LDA run on In₂Al₂N₃P in Pmm2 finished: formation enthalpy = -0.6 eV per atom